Computed values

crystal  case  functional  remark  xx component of the bulk stress tensor at equal strain (x along the 2.96 Å in-plane cell vector, positive for tension) [GPa]  bulk stress σyy at the same strain (y in-plane and perpendicular to the 2.96 Å cell edge, tension positive) [GPa]  σ12 magnitude for bulk material strained to match the film (axis 1 along the 2.96 Å cell edge, axis 2 in-plane) [GPa]  surface stress component parallel to the 2.96 Å lattice vector (positive = tensile) [N/m]  in-plane surface stress normal to the 2.96 Å lattice vector (positive = tensile) [N/m]  absolute shear surface stress along the 2.96 Å lattice vector [N/m]
6-cation-layer free-standing (100) slab of C2/m θ-Al2O3  indexed with a = 11.8 Å, b = 2.9 Å, c = 5.6 Å, clean slab biaxially strained by +2%  r2SCAN+rVV10  not checked against measurements  6.90  5.90  0.00  4.18  2.51  0.00